Simulation summary

HISS predicts that the (101) face of intermetallic Sr₅AgZn₄ [P4/mmm, no. 123] (film 3.7 angstroms in thickness) has a WF of 2.98 eV.
PBEsol gives the (010) face of intermetallic MnRh₆Al₅ [Cmmm, no. 65] (film 12.6 angstroms in thickness) a WF of 4.96 eV.
HSE06 predicts that the (111) face of L12 Rh₃Ta (film 13.3 angstroms in thickness) has a WF of 4.82 eV.
OFR2 gives the (101) surface of Mg2Au3Bi [P4/mmm] (12.7 Å film) a WF of 3.79 eV.
r²SCAN gives the (101̄0) face of Sc₂HfB₆ (scandium hafnium boride) [P6/mmm, no. 191] (film 4.7 angstroms in thickness) a WF of 4.08 eV.
HSE06 gives the (110) surface of MgPtIn [F-43m] (6.7 Å film) a WF of 3.89 eV.
LDA gives the (100) face of ScRuNiSi₂ (scandium ruthenium nickel silicide) [I4̄m2, no. 119] (film 11.5 angstroms in thickness) a WF of 4.68 eV.
HSE06 gives the (110) surface of Zr2RuPd [P4/mmm] (6.8 Å film) a WF of 3.98 eV.
HSE06 predicts that the (110) face of PbSe₂ (lead selenide) [Pa3̄, no. 205] (film 7.6 angstroms in thickness) has a WF of 4.96 eV.
BLYP predicts that the (100) face of intermetallic CaSc₂Zn₉ [C2/m, no. 12] (film 12.8 angstroms in thickness) has a WF of 2.94 eV.
PBEsol predicts that the (001) face of ZrCuGe (zirconium copper germanide) [Pnma, no. 62] (film 7.3 angstroms in thickness) has a WF of 3.54 eV.
vdW-DF-cx predicts that the (100) face of intermetallic MnFe₃Co₂ [Cmmm, no. 65] (film 7.9 angstroms in thickness) has a WF of 4.55 eV.
optB88-vdW predicts that a (110)-oriented film of intermetallic MgY₂Ag (ca. 10 Å thick) has a WF of 3.75 eV.
BEEF-vdW gives the (110) surface of TiTaMoIr [F-43m] (4.4 Å film) a WF of 4.53 eV.
HSE06 gives the (101̄0) face of intermetallic PdNi₅ [P6̄2m, no. 189] (film 11.3 angstroms in thickness) (remark: doubtful) a WF of 4.33 eV.
PBEsol predicts that the (110) face of intermetallic Au₂Al [Fm3̄m, no. 225] (film 17.0 angstroms in thickness) has a WF of 4.68 eV.
MGGAC predicts that the (110) face of Hf₃P (hafnium phosphide) [I4̄, no. 82] (film 15.0 angstroms in thickness) has a WF of 3.35 eV.
HSE06 predicts that the (101̄0) face of intermetallic Hf₃Ir₂CuAl₃ [P6̄2m, no. 189] (film 6.2 angstroms in thickness) has a WF of 4.22 eV.
r2SCAN+SOC predicts that the (100) surface of PtAu [Cmmm] (9.7 Å film) has a WF of 4.95 eV.
HSE06 gives the (110) face of intermetallic Mn₂Ga₃ [P4/m, no. 83] (film 8.5 angstroms in thickness) a WF of 4.01 eV.
HSE12 predicts that the (101̄1) face of intermetallic Ta₁₂Cr [R3̄m, no. 166] (film 9.2 angstroms in thickness) has a WF of 4.18 eV.
WC gives the (112̄0) face of intermetallic RuCoNi₂ [P6̄m2, no. 187] (film 7.6 angstroms in thickness) a WF of 4.27 eV.
MS-B86bl predicts that the (112̄0) face of intermetallic TiAuAl [P6̄m2, no. 187] (film 10.9 angstroms in thickness) has a WF of 4.41 eV.
PBEsol predicts that the (010) surface of Mg4La2PtAg [Amm2] (8.8 Å film) has a WF of 3.30 eV.
PBEsol gives the (010) face of intermetallic Ca₃Mg₂In₃ [Immm, no. 71] (film 4.9 angstroms in thickness) a WF of 2.75 eV.
GAM predicts that the (001) face of intermetallic AgCu [P2₁/m, no. 11] (film 6.0 angstroms in thickness) (remark: doubtful) has a WF of 4.20 eV.
vdW-DF-cx predicts that a (001) film of SrMgZn (about 8 Å thick (on the ordered crystal's own axes)) has a WF of 0.81 eV.
PBEsol gives the (010) face of W₄Mo₂C₃ (tungsten molybdenum carbide) [Cm, no. 8] (film 4.5 angstroms in thickness) a WF of 4.40 eV.
HISS gives a (100)-oriented film of intermetallic Zr₂Co₂Sn (thickness: approx. 11 Å, indexing: ordered cell, substitution: Mn for outermost Co) (remark: doubtful) a WF of 3.99 eV.
HISS predicts that the (110) face of intermetallic YRhPdIn [F4̄3m, no. 216] (film 4.7 angstroms in thickness) (remark: doubtful) has a WF of 3.49 eV.
PBEsol gives the (100) surface of NbSe4 [P4/mcc] (17.6 Å film) a WF of 5.31 eV.
WC predicts that the (001) face of intermetallic Ti₅Mo [P1̄, no. 2] (film 6.6 angstroms in thickness) has a WF of 3.61 eV.